Calculated properties

Q: What does DFT-r2SCAN give for a neutral Au-on-In antisite (Au_In) in Sc2Au3In (P-3m1) (cell size N_atoms = 36)?
A: The N(E) within ~0.4 eV of EF is 0.487 states/eV per atom.

Task: estimate the DFT (LDA) result for Na substituting for Sn (Na_Sn) in Cu3Au-type Ni3Sn (1-in-8 replacement).
Answer: N(E) within ~0.4 eV of EF 1.032 states/eV per atom, net μ_spin per cell 0.003 μB and largest on-site spin moment 0.000 μB